DFT results

gaseous [W(NH2)5]2 was studied in ωB97M-V//PBE0-D3(BJ) (remark: spin-contaminated; a ground state's spin is unsure), where its ground-state spin multiplicity, M = 2S + 1 equals 1.
the gas-phase dissociation AuCl(PMe3) → AuCl + PMe3 was studied in r2SCAN-D4//ωB97X-D3(BJ) (remark: not checked against measurements), where its bond dissociation energy D_0 equals 3.35 eV.